When ScTi2Pd8 (space group C2/m) is calculated with r2SCAN, the mean imaginary part of the interband dielectric function from 800 to 2500 nm is 39.
When ScCu2Zn9 (space group P6/mmm) is calculated with r2SCAN, the Sc 3d PDOS at EF (states/eV/Sc atom) is 0.78, the Cu 3d PDOS at EF (states/eV/Cu atom) is 0.040 and the Zn 3d PDOS at EF (states/eV/Zn atom) is 0.005.
When Mg2NiCl6 (space group C2/m) is calculated with HSE06, the calculated electronic band gap is 4.5 eV.
We ran r2SCAN on tetragonal Ca2RhPtN (space group P4/mmm, No. 123) and found that its main component Vzz of the EFG tensor at Ca is -3.18 ×10²¹ V/m², its ηQ(Ca) is 0.50, its modulus of the calcium nuclear quadrupole coupling e²Qq/h is 3.14 MHz, its highest Ca NQR frequency is 0.655 MHz, its main component Vzz of the EFG tensor at Rh is -14.3 ×10²¹ V/m² and its ηQ(Rh) is 0.00.
When monoclinic Li2Al2CrSbO8 (space group Cm, No. 8) is calculated with r2SCAN+U, the 5p-projected electron count per Sb site in the occupied bands is 1.1, the antimony 5p band centre (filled states only, valence band top at zero) is -5.70 eV, the 2p-projected electron count per O site in the occupied bands is 5.1 and the oxygen 2p band centre (filled states only, valence band top at zero) is -3.47 eV.
We ran r2SCAN on La3Co4Sn4 (space group I-43m) and found that its main component Vzz of the EFG tensor at La is -22.3 ×10²¹ V/m², its ηQ(La) is 0.00, its modulus of the lanthanum nuclear quadrupole coupling e²Qq/h is 111 MHz, its highest La NQR frequency is 23.8 MHz, its main component Vzz of the EFG tensor at Co is 2.42 ×10²¹ V/m² and its ηQ(Co) is 0.96.
When orthorhombic YCo2Zn3 (space group Imma, No. 74) is calculated with r2SCAN, the bulk resistivity times mean free path along the axis where the product is largest is 24.2 ×10⁻¹⁶ Ω m² and the current spin polarization is 74 %.
We ran r2SCAN on monoclinic EuV2O6 (space group C2/m, No. 12) and found that its shortest V–O bond length is 1.63 Å and its shortest Eu–O bond length is 2.36 Å.